Calculated properties

[LDA] Ga2SbAs [P-6m2] (remark: doubtful: it includes the strain energy of another functional's geometry): E_f = 0.02 eV atom⁻¹
[r²SCAN] Rb2InBiCl6 [Fm-3m]: E_f = -1.54 eV atom⁻¹
[HSE06] BaAu2HfSe4 [I222]: E_f = -1.14 eV atom⁻¹
[HSE06] Ca5PdAg4 [P4/mmm]: E_f = -0.36 eV atom⁻¹
[PET-OMAD-S (machine-learned potential)] AgCu2Al3In [Amm2]: E_f = 0.01 eV atom⁻¹
[r²SCAN] LaNiBi2 [P4/nmm]: E_f = -0.62 eV atom⁻¹
[r²SCAN] Fe4CoPb2 [R-3m] (remark: doubtful: it includes the strain energy of another functional's geometry): E_f = 0.38 eV atom⁻¹
[PBEsol] ZrTi2MoN4 [R3m]: E_f = -1.52 eV atom⁻¹
[PET-OMat-S (machine-learned potential)] PtCu6Al [P-6m2]: E_f = -0.15 eV atom⁻¹
[MACE-MPA-0 (machine-learned potential)] VMn2 [Fd-3m]: E_f = -0.14 eV atom⁻¹
[r²SCAN+rVV10] 2H-WTe2 [P63/mmc]: E_f = -0.08 eV atom⁻¹ [observed: WTe2 (Pmn21): formation enthalpy -38 kJ/mol (single crystal, 298.15 K, fluorine combustion calorimetry)]
[PET-OMat-S (machine-learned potential)] PdAg2Sn4 [C2/m]: E_f = -0.15 eV atom⁻¹
[rev-vdW-DF2] Nb3PtS6Se2 [P3m1]: E_f = -0.92 eV atom⁻¹
[LDA] ScCrO4 [Cmcm] (remark: doubtful: it includes the strain energy of another functional's geometry): E_f = -2.74 eV atom⁻¹
[PBEsol] Co2Ni3Pt5Cu6 [P1], P1 order with 41% unlike pairs: E_f = 0.01 eV atom⁻¹
[HSE06] AlRhH6 [R-3m] (remark: doubtful: it includes the strain energy of another functional's geometry): E_f = 0.22 eV atom⁻¹